initially clean Ru(0001) after adsorption of 11.9 H atoms per nm² (0.76 nm² cell) was studied in rev-vdW-DF2//r2SCAN+rVV10 (remark: r2SCAN+rVV10 missed its lab check on level shifts), where its φ equals 5.24 eV and its change in work function from the unmodified surface equals 0.00 eV.

Within DFT-r2SCAN, a freestanding 0.73 nm thick membrane with (111) surface orientation, made of Mo (molybdenum) in Im-3m, no. 229 (8 atomic layers, with 5.8 Cl atoms/nm² adsorbed in an ordered layer on the top face) (remark: this method missed its lab check on elements' work functions) is found to have a (Φ_top + Φ_bottom)/2 of 4.27 eV.